r2SCAN predicts that interstitial N2 in amorphous In-Zn-O (In:Zn = 1:5) (q = 0, uncoordinated N2 molecule, no metal bonded to either N) (remark: a learned potential made the glass) has a nitrogen–nitrogen bond length of 1.097 Å, a wavenumber of the highest harmonic normal mode of the defect in a frozen host of 2360 1/cm and a mean QTAIM charge of those N atoms of -0.05 e.